DFT results

crystal & symmetry & method & bulk modulus [GPa] \\
\hline
TaSeS & R3m & r2SCAN+rVV10 & 51 \\